Calculated properties

Tl<sub>12</sub>Sb (No. 204) by Meep, on r²SCAN → ER of the wire-grid polarizer (WGP) at 248 nm 14.3 dB, optical transmission through the wire-grid polarizer (WGP) at 248 nm 42 %
NiGaAlO<sub>4</sub> (No. 74) by r²SCAN with the gap of HSE06, with independent particles → k (film, λ = 248 nm) 0.30, thin-film refractive index (n) at λ = 248 nm 2.19
YInO<sub>3</sub> (yttrium indium oxide) (No. 185) by a fit to the RPA's screening (on r²SCAN's bands) → range-separation parameter 1.39 Å⁻¹
L21 Ni<sub>2</sub>FeGa by r2SCAN → net magnetic moment μ 0.94 μB/atom; vs measured: Ni2FeGa (orthorhombic martensite): saturation moment per atom = 0.792 μB (5 K)
Ge4Se3S (P-1) by r²SCAN+D4 → lattice thermal conductivity along the most conductive direction at 300 K (dispersion-corrected r2SCAN) 7.0 W/m-K
CsMg<sub>4</sub>P<sub>3</sub> (No. 123) by HSEsol, of the electrons alone, at long wavelengths → Δn 0.208, index of refraction (n) 2.441
Na<sub>2</sub>TeO<sub>3</sub> (sodium tellurite) (No. 14), gap: HSE06, wavelength: 589, thickness: 500 by r2SCAN → theoretical Kane energy parameter of the lowest vertical band-to-band transition 0.24 eV
LaPdCuSi<sub>2</sub> (No. 119) by r2SCAN → modulus of elasticity in shear 65 GPa, tensile modulus 166 GPa
AcN (actinium nitride) (No. 186), temperature: 300, mass of: N, mass: 111.0 by Boltzmann equation in the hybrid HSE06, with N's mass set to 111 → ⟨κ<sub>l</sub>⟩ (300 K, BTE, HSE06, one element assigned a different mass) 10.44 W/m-K, largest principal value of the HSE06 BTE lattice thermal conductivity tensor at 300 K after mass substitution on one element 11.79 W/m-K, phonon thermal conductivity κ<sub>ph</sub> in the lowest-κ direction at 300 K, from the Boltzmann equation with the HSE06 hybrid functional and a modified mass for one element 9.77 W/m-K, phonon thermal conductivity anisotropy (highest/lowest direction) at 300 K from the Boltzmann equation in HSE06, with mass substitution on one element 1.21, average κ<sub>L</sub> without isotope scattering at 300 K (HSE06 BTE, one element's mass modified) 10.45 W/m-K, mean relative phonon linewidth at 300 K (BTE, HSE06, one element's mass changed) 1.06 %
Ta<sub>3</sub>Mn<sub>2</sub> (No. 139) by r2SCAN → modulus of elasticity in shear 117 GPa, tensile modulus 303 GPa
Zr<sub>2</sub>TaTe<sub>6</sub> (No. 12) by r2SCAN → compression modulus 21 GPa
AlS (aluminum monosulfide) (No. 160) by r²SCAN+D4 → V/N 21.9 Å³/atom
IrTe<sub>6</sub>Cl<sub>3</sub> (No. 167) by strained cells' stresses (r²SCAN+rVV10) → longitudinal elastic stiffness given to AMSET 36 GPa
Sr2LaSbO6 (P21/c), (010) surface by r2SCAN → surface energy per unit area 1.09 J/m^2
ErCs₃O₃ (No. 12) by r²SCAN+rVV10 → V/N 25.9 Å³/atom
CaBi2Nb2O9 (Cmc21), (511) surface by r²SCAN+rVV10 → surface energy per unit area 1.15 J/m^2
BiAlTeO<sub>6</sub> (No. 163) by r2SCAN → heat of formation -1.83 eV atom⁻¹
PbAuO<sub>2</sub> (No. 2) by r2SCAN → phonon thermal conductivity κ<sub>ph</sub> in the direction where it is highest, from the Boltzmann equation with r2SCAN at 300 K 3.72 W/m-K
Sr<sub>3</sub>Al<sub>2</sub>N<sub>4</sub> (No. 52) by r2SCAN → theoretical bandgap 2.43 eV
RbNa<sub>2</sub>Ca<sub>2</sub>Nb<sub>5</sub>O<sub>16</sub> (No. 123) by HSE06 → net magnetic moment μ 0.00 μB/atom
huntite (CaMg<sub>3</sub>(CO<sub>3</sub>)<sub>4</sub>), temperature: 300 by HSE06 → largest principal value of the lattice thermal conductivity tensor at 300 K (HSE06, phonon BTE) 4.30 W/m-K, average lattice thermal conductivity without isotope scattering at 300 K from the Boltzmann transport equation using HSE06 3.73 W/m-K, four-phonon scattering fraction for heat-carrying phonons at 300 K (BTE, HSE06) 30.3 %, MFP below which phonons contribute 50% of κ<sub>lat</sub> at 300 K (HSE06, BTE) 9.0 nm, lattice thermal conductivity along the a axis at 300 K from the Boltzmann transport equation with HSE06 3.40 W/m-K, lattice thermal conductivity κ<sub>b</sub> at 300 K from HSE06 BTE calculations 3.40 W/m-K
Sc<sub>5</sub>CCl<sub>8</sub> (No. 12) by r2SCAN → net magnetic moment μ 0.00 μB/atom
HgCd3Te4 (P-43m) by Boltzmann equation in r²SCAN+rVV10 → r2SCAN BTE coherent share of κ<sub>lat</sub> at 300 K 8.00 %, κ<sub>L</sub>,max/κ<sub>L</sub>,min at 300 K (r2SCAN, BTE) 1.00, lattice contribution to the thermal conductivity along the least conducting axis at 300 K, calculated by solving the BTE with the r²SCAN functional 1.24 W/m-K, average phonon broadening relative to mode frequency at 300 K from the BTE with the r2SCAN functional 4.10 %, average κ<sub>lat</sub> (r2SCAN+vdW, 300 K) 1.24 W/m-K
n = 3 Ruddlesden–Popper Sr<sub>4</sub>Ti<sub>3</sub>O<sub>10</sub>, temperature: 300 by PBEsol → lattice thermal conductivity along the most conductive direction at 300 K from the Boltzmann transport equation with PBEsol 4.19 W/m-K, average lattice thermal conductivity of the isotopically pure crystal at 300 K (BTE, PBEsol) 3.38 W/m-K, relative contribution of four-phonon processes to the scattering of heat-carrying modes at 300 K, from the Boltzmann transport equation with the PBEsol functional 17.4 %, MFP above which phonons contribute half of κ<sub>L</sub> at 300 K from the Boltzmann transport equation with PBEsol 1.7 nm, κ<sub>L</sub> along a at 300 K (PBEsol, phonon BTE) 1.75 W/m-K, κ<sub>L</sub> along b at 300 K (BTE, PBEsol) 4.19 W/m-K
SrMg<sub>2</sub>As<sub>2</sub> (No. 164) by the Wannier-Mott model (on r²SCAN's masses and permittivity) (remark: by the Wannier-Mott model) → theoretical excitonic binding energy entering the optical bandgap 0.02 eV
Ga<sub>2</sub>V<sub>3</sub>O<sub>8</sub> (No. 15) by Boltzmann equation in the hybrid HSE06 (remark: without scattering by spins) → κ<sub>L</sub>,max/κ<sub>L</sub>,min at 300 K (HSE06, BTE) 1.60, min. principal κ<sub>L</sub> (300 K, BTE, HSE06) 14.57 W/m-K, κ<sub>l</sub>,avg (HSE06, T = 300 K) 19.8 W/m-K
Ca<sub>3</sub>N<sub>2</sub> (calcium nitride) (No. 167) by Boltzmann equation in r²SCAN → r2SCAN BTE coherent share of κ<sub>lat</sub> at 300 K 5.40 %, κ<sub>L</sub>,max/κ<sub>L</sub>,min at 300 K (r2SCAN, BTE) 1.17, lattice contribution to the thermal conductivity along the least conducting axis at 300 K, calculated by solving the BTE with the r²SCAN functional 7.05 W/m-K, average phonon broadening relative to mode frequency at 300 K from the BTE with the r2SCAN functional 1.94 %, average lattice thermal conductivity at 300 K from the Boltzmann transport equation with r2SCAN 7.46 W/m-K
Ta<sub>4</sub>Nb<sub>4</sub>Re (No. 12) by r2SCAN → crystal density 13.50 g/cm^3, E<sub>compound</sub> − E<sub>competing</sub> phases 4 meV per atom, cohesive energy (E<sub>coh</sub>) 7.31 eV atom⁻¹, density of states at the Fermi level 0.94 per eV per atom
Cr<sub>2</sub>S<sub>3</sub> (chromium(III) sulfide) (No. 163), (2-1-14)-oriented surface by r2SCAN → ionisation energy 5.63 eV
ZnGeTeO<sub>6</sub> (No. 149) by r2SCAN → compression modulus 154 GPa
Sc2ZnGe2 (P4/mbm), (221) surface by r2SCAN → E<sub>vac</sub> − E<sub>F</sub> 3.96 eV
LaHf<sub>2</sub>Ir<sub>2</sub> (No. 139), (103)-oriented surface by r2SCAN → surface energy per unit area 1.63 J/m^2